Computed values

MgZn2TeO6 [#15] was studied in r2SCAN (remark: without LO-TO splitting), where its highest zone-center phonon equals 748 cm⁻¹.

Within r²SCAN+U, UVO5 [#57] (remark: without LO-TO splitting) is found to have a highest zone-center phonon of 998 cm⁻¹.

CoInCrS3 [#11] was studied in r2SCAN (remark: without LO-TO splitting), where its highest zone-center phonon equals 367 cm⁻¹.

Zn2NiTeO6 [C2/c] was studied in r²SCAN+U (remark: has imaginary modes; without LO-TO splitting), where its highest zone-center phonon equals 722 cm⁻¹.